{"compound": "(010)-oriented Hf5ZrN5 surface", "space_group": "#12", "method": "r2SCAN", "surface energy per unit area [J m⁻²]": 1.7}
{"compound": "D03 Fe3Ga", "method": "OFR2", "E_f [eV/atom]": -0.1}
{"compound": "AsSe2", "space_group": "#4", "method": "rev-vdW-DF2", "magnetic moment per atom [μB/atom]": 0.0}
{"compound": "α-GeSe", "space_group": "#62", "method": "perturbation theory (r²SCAN)", "high-frequency dielectric constant ε_∞ used in the AMSET calculation": 12.1}
{"compound": "ZrNbB2", "space_group": "#38", "method": "G0W0@r²SCAN", "quasiparticle band narrowing at the Fermi energy (G₀W₀ on top of r²SCAN) [%]": -1, "G0W0 occupied bandwidth (r2SCAN starting point) [eV]": 11.16, "G0W0 quasiparticle weight at the Fermi level (r2SCAN starting point)": 0.72}
{"compound": "CuV2O6", "space_group": "P-1", "system": "(10-1) surface", "method": "r2SCAN", "surface energy per unit area [J m⁻²]": 0.4}
{"compound": "Sr2CaBN3", "space_group": "#123", "method": "HSE06", "calculated direct band gap [eV]": 1.75, "calculated electronic band gap E_g with SOC included [eV]": 1.74, "density [g/cm^3]": 3.84, "energy above the convex hull of competing phases [meV atom⁻¹]": 16}
{"compound": "BaPtO3", "space_group": "#221", "method": "r2SCAN", "density [g/cm^3]": 9.38, "energy above the convex hull of competing phases [meV atom⁻¹]": 220, "cohesive energy of the solid [eV/atom]": 4.77, "electronic density of states at the Fermi level N(E_F) [per eV per atom]": 0.58}
{"compound": "In2TiO5", "space_group": "Pnma", "system": "(013) surface", "method": "r2SCAN", "surface energy per unit area [J m⁻²]": 1.1}
{"compound": "Rb3CuO2", "space_group": "#14", "method": "r²SCAN+U", "G-modulus [GPa]": 10, "Young modulus [GPa]": 28}
{"compound": "(110)-oriented Zr3NbC surface", "space_group": "#12", "method": "r2SCAN", "surface energy per unit area [J m⁻²]": 2.1}
{"compound": "Ce7ZrO16", "space_group": "#123", "method": "r2SCAN", "G-modulus [GPa]": 81, "Young modulus [GPa]": 213}
{"compound": "(30-31)-oriented LaZn5 surface", "space_group": "#191", "method": "r2SCAN", "surface energy per unit area [J m⁻²]": 1.2}
{"compound": "ordered Cd0.5Zn0.5Te", "space_group": "#122", "method": "r²SCAN+rVV10 with independent particles and HSE06's gap, where absorption reaches 1 per μm", "optical absorption edge taken at α = 1 μm⁻¹ [eV]": 1.93}
{"compound": "MnNiAl2", "space_group": "P4/mmm", "method": "r²SCAN+DMFT at 600 K with a fixed double counting", "DMFT luminous transmittance of a 10 nm thick metallic film [%]": 29, "calculated paramagnetic-state gap in the dynamical mean-field theory calculation of optical properties [eV]": 0.0, "DMFT optical spectral weight below 0.5 eV relative to band theory [%]": 63, "DMFT-calculated linear absorption coefficient for 5000 nm light [per μm]": 26.2, "R(5000 nm) from DMFT [%]": 83, "DMFT solar absorptance of a flat surface [%]": 41.7}
{"compound": "Ti2TaMo2", "space_group": "#166", "method": "r2SCAN", "E_f [eV/atom]": -0.1}
{"compound": "PrRh6Ge4", "space_group": "P-6m2", "method": "r2SCAN", "remark": "4f levels left out", "calculated band gap E_g [eV]": 0.0}
{"compound": "anti-CdI2-type Ti2O", "space_group": "#164", "method": "r2SCAN", "minimum over directions of the r2SCAN phonon-limited resistivity ρ at room temperature [micro-ohm cm]": 12.34, "resistivity anisotropy ρ_max/ρ_min (r2SCAN)": 2.23, "r2SCAN electron-phonon resistivity at 77 K in the Ziman approximation [micro-ohm cm]": 1.15, "phonon-limited (1/ρ)(dρ/dT) at room temperature from r2SCAN [% per K]": 0.435, "r2SCAN Drude scattering time τ at room temperature [fs]": 17.4, "intraband plasma energy at the r2SCAN level [eV]": 3.80}
{"compound": "In2Sb4Se9", "space_group": "#165", "method": "HSE06+D3", "calculated band gap E_g [eV]": 0.2}
{"compound": "LaCu4GeP2", "space_group": "#129", "method": "r2SCAN", "plasma frequency anisotropy ω_p,mid/ω_p,max along the principal axes": 1, "solar absorptance α_s (flat surface) [%]": 45, "daylight transmittance at a film thickness of 10 nm [%]": 24, "plasmonic quality factor −ε_1/ε_2 at 633 nm": 0.00, "spectral reflectance at 633 nm [%]": 46, "polarization-dependent reflectance difference (633 nm) [points]": 11}
{"compound": "chalcopyrite CuAlS2", "space_group": "I-42d", "method": "HSE06 with spin-orbit coupling where it matters, at 300 K", "HSE06 hole DOS mass [m₀]": 1.17}
{"compound": "BaRh2Si2", "space_group": "#14", "method": "r2SCAN", "magnetic moment per atom [μB/atom]": 0.0}
{"compound": "Ca2Cu3", "space_group": "#63", "method": "r2SCAN", "density [g/cm^3]": 4.26, "energy above the convex hull of competing phases [meV atom⁻¹]": 29, "cohesive energy of the solid [eV/atom]": 3.25, "electronic density of states at the Fermi level N(E_F) [per eV per atom]": 0.46}
{"compound": "ordered Zr0.5Ti2.5N2", "space_group": "#12", "method": "r2SCAN", "V/N [Å³/atom]": 12}
{"compound": "LiCuGa2Te4", "space_group": "#82", "method": "r²SCAN+rVV10, harmonic", "lowest cell-doubling phonon frequency (r2SCAN, negative if imaginary) [1/cm]": 39, "r2SCAN maximum zone-center phonon frequency without the nonanalytic correction [1/cm]": 363, "softest optical mode frequency at the Γ point (r2SCAN, negative for an unstable mode) [1/cm]": 53, "avg. phonon freq. (DFT, r2SCAN) [1/cm]": 154, "zero-point vibrational energy (ZPVE) from the r2SCAN meta-GGA [meV atom⁻¹]": 28.7, "upper-to-lower edge frequency ratio of the lowest phonon band gap (r2SCAN, 1 if no gap)": 1.06}
{"compound": "Co2Mn3O8", "space_group": "#31", "method": "derived from displacements and Berry phases for the dielectric response (r²SCAN)", "average polar-mode frequency ⟨ω⟩ [1/cm]": 387}
{"compound": "Th2PbC", "space_group": "P63/mmc", "method": "r2SCAN", "magnetic moment per atom [μB/atom]": 0.0}
{"compound": "(110)-oriented Ti2NbO surface", "space_group": "#65", "method": "r2SCAN", "workfunction [eV]": 3.9}
{"compound": "ScZnIn", "space_group": "#189", "system": "spin-orbit: if heavy", "method": "phonons alone in r²SCAN, at 300 K", "electron-phonon resistivity ρ_e-ph at room temperature [micro-ohm cm]": 46.50, "conduction-electron mean free path at room temperature calculated with r2SCAN plus any correction for spin-orbit interaction [nm]": 3.6}
{"compound": "(001)-oriented InTi3Se6 surface", "space_group": "#8", "method": "r²SCAN+rVV10", "surface energy per unit area [J m⁻²]": 0.2}
{"compound": "(10-2)-oriented Sr2Bi4Ti5O18 surface", "space_group": "#1", "method": "r2SCAN", "surface energy per unit area [J m⁻²]": 1.1}
{"compound": "Na3B3As2O9", "space_group": "#14", "method": "r²SCANh", "V/N [Å³/atom]": 12}